Simulation summary

1. Si0.90625Sn0.09375/Si0.90625Ge0.09375 on Si0.75Ge0.25(001): HSE06 with spin–orbit coupling band offset CBM(Si0.90625Ge0.09375) − CBM(Si0.90625Sn0.09375) -0.0562 eV, band offset VBM(Si0.90625Sn0.09375) − VBM(Si0.90625Ge0.09375) 0.225 eV, calculated band gap of Si0.90625Sn0.09375 0.818 eV, calculated band gap of Si0.90625Ge0.09375 0.986 eV
2. interface of Ga0.6875In0.3125As with AlAs on a (001) In0.25Al0.75As substrate: HSE06 with spin–orbit coupling band offset CBM(AlAs) − CBM(In0.3125Ga0.6875As) 0.503 eV, band offset VBM(In0.3125Ga0.6875As) − VBM(AlAs) 0.520 eV, calculated band gap of Ga0.6875In0.3125As 0.801 eV, calculated band gap of AlAs 1.82 eV
3. interface of Ge0.21875Si0.78125 with Si0.5Ge0.4375Sn0.0625 on a (001) Si0.75Ge0.25 substrate: HSE06 with spin–orbit coupling band offset CBM(Si0.5Ge0.4375Sn0.0625) − CBM(Si0.78125Ge0.21875) 0.108 eV, band offset VBM(Si0.78125Ge0.21875) − VBM(Si0.5Ge0.4375Sn0.0625) -0.413 eV, calculated band gap of Ge0.21875Si0.78125 1.02 eV, calculated band gap of Si0.5Ge0.4375Sn0.0625 0.719 eV
4. interface of In0.5Ga0.5As0.9375Sb0.0625 with Al0.625Ga0.375As0.25Sb0.75 on a (001) InP substrate: HSE06 with spin–orbit coupling band offset CBM(Al0.625Ga0.375As0.25Sb0.75) − CBM(In0.5Ga0.5As0.9375Sb0.0625) 0.952 eV, band offset VBM(In0.5Ga0.5As0.9375Sb0.0625) − VBM(Al0.625Ga0.375As0.25Sb0.75) -0.313 eV, calculated band gap of In0.5Ga0.5As0.9375Sb0.0625 0.562 eV, calculated band gap of Al0.625Ga0.375As0.25Sb0.75 1.20 eV
5. interface of GaSb0.625As0.375 with AlAs on a (110) In0.625Al0.375P substrate: HSE06 with spin–orbit coupling band offset CBM(AlAs) − CBM(GaAs0.375Sb0.625) 0.0610 eV, band offset VBM(GaAs0.375Sb0.625) − VBM(AlAs) 1.31 eV, calculated band gap of GaSb0.625As0.375 0.578 eV, calculated band gap of AlAs 1.95 eV
6. interface of In0.25Ga0.75As0.1875Sb0.8125 with In0.1875Al0.8125As0.125Sb0.875 on a (001) GaSb substrate: HSE06 with spin–orbit coupling band offset CBM(In0.1875Al0.8125As0.125Sb0.875) − CBM(In0.25Ga0.75As0.1875Sb0.8125) 0.758 eV, band offset VBM(In0.25Ga0.75As0.1875Sb0.8125) − VBM(In0.1875Al0.8125As0.125Sb0.875) 0.316 eV, calculated band gap of In0.25Ga0.75As0.1875Sb0.8125 0.335 eV, calculated band gap of In0.1875Al0.8125As0.125Sb0.875 1.41 eV
7. interface of InP with Zn0.25Cd0.25Mg0.5Se on a (110) InP substrate: HSE06 with spin–orbit coupling (remark: this method failed a lab check: barrier for electrons) band offset CBM(Zn0.25Cd0.25Mg0.5Se) − CBM(InP) 0.358 eV
8. interface of GaP with GaSb0.125P0.875 on a (110) GaP substrate: HSE06 with spin–orbit coupling band offset CBM(GaP0.875Sb0.125) − CBM(GaP) -0.175 eV, band offset VBM(GaP) − VBM(GaP0.875Sb0.125) -0.472 eV, calculated band gap of GaP 2.22 eV, calculated band gap of GaSb0.125P0.875 1.57 eV
9. Si0.8125Ge0.1875/Si0.0625Ge0.90625Sn0.03125 on Si(110): HSE06 with spin–orbit coupling (remark: a layer has next to no gap) band offset CBM(Si0.0625Ge0.90625Sn0.03125) − CBM(Si0.8125Ge0.1875) -0.00401 eV, calculated band gap of Si0.8125Ge0.1875 0.955 eV
10. interface of Bi0.5Y0.5ScO3 with BiGaO3 on a (001) SrTiO3 substrate: a dielectric-dependent hybrid with spin–orbit coupling (remark: this method failed a lab check: barrier for electrons) band offset CBM(BiGaO3) − CBM(Y0.5Bi0.5ScO3) -0.976 eV
11. interface of Ge0.0625Si0.9375 with Si on a (001) Si0.625Ge0.375 substrate: HSE06 with spin–orbit coupling band offset CBM(Si) − CBM(Si0.9375Ge0.0625) -0.0460 eV, band offset VBM(Si0.9375Ge0.0625) − VBM(Si) 0.0287 eV, calculated band gap of Ge0.0625Si0.9375 0.892 eV, calculated band gap of Si 0.875 eV
12. interface of Ge0.375Si0.625 with Ge0.8125Si0.1875 on a (001) Ge0.375Si0.625 substrate: HSE06 with spin–orbit coupling band offset CBM(Si0.1875Ge0.8125) − CBM(Si0.625Ge0.375) 0.220 eV, band offset VBM(Si0.625Ge0.375) − VBM(Si0.1875Ge0.8125) -0.457 eV, calculated band gap of Ge0.375Si0.625 0.990 eV, calculated band gap of Ge0.8125Si0.1875 0.753 eV